Task: estimate the r²SCAN+rVV10 result for BiAl3Te6 [P-1].
Answer: volume 33.5 Å³/atom

Q: What does DFT (r2SCAN) give for Mn3Pt [P-4m2]?
A: The density is 10.25 g/cm³, the cohesive energy is 4.31 eV/atom and the states at Fermi level is 0.59 per eV per atom.

Q: What does DFT (r2SCAN) give for Mg3InN3 [Ima2]?
A: The theoretical band gap is 0.97 eV.

Q: What does PBEsol+DMFT at 600 K, paramagnetic give for Li2FeO3 [C2/m] (double counting: following, bands: pbesol, kelvin: 600)?
A: The gap of the paramagnet by DMFT is 0.3 eV, the paramagnet's largest lasting local moment along one axis by DMFT is 3.95 μB and the largest instantaneous local moment along one axis by DMFT is 4.06 μB.

Task: estimate the r²SCAN+rVV10 result for Cu5O4F [P1].
Answer: theoretical least direct gap 0.46 eV

Task: estimate the r²SCAN+rVV10 result for CrRuO5 [P1].
Answer: net moment 0.00 μB/atom

Task: estimate the DFT (r2SCAN) result for TiNbVSn [P4/nmm].
Answer: shear modulus 58 GPa and Young's modulus 153 GPa

Task: estimate the r²SCAN+rVV10 result for Zn3HfS5 [Pmn21].
Answer: energy of formation -1.23 eV/atom

Task: estimate the DFT (r2SCAN) result for ZnMo2O5 [P3m1].
Answer: density 6.37 g/cm³, energy above competing phases 13 meV/atom and cohesive energy 5.37 eV/atom

Task: estimate the DFT (r2SCAN) result for CoPd5Si2 [P21/m].
Answer: density 9.48 g/cm³, cohesive energy 4.79 eV/atom and states at Fermi level 0.287 per eV per atom

Q: What does PBEsol+DMFT at 600 K with a fixed double counting give for Cr4Al [R-3m] (double counting: fixed, bands: pbesol, kelvin: 600)?
A: The magnetic ions' share of the states at the poorer edge of the gap by DMFT, taken as 0 if there is no gap or a wide band sets it is 0.00 %.

Task: estimate the hybrid DFT (HSE06) result for Fe5ZrO8 [R3m].
Answer: theoretical band gap 1.76 eV